{"compound": "zircon-type hafnium(IV) silicate", "system": "Co_{Hf}, total magnetic moment 6 μB for q = +1 and 5 μB for q = 0", "method": "DD-r2SCAN", "remark": "the same atoms are lower as another defect; the spin is unsure", "ΔQ in the one-dimensional configuration coordinate diagram (+1/0) [amu^½ Å]": 3.10, "largest single-atom relaxation between charge states +1 and 0 [Å]": 0.22}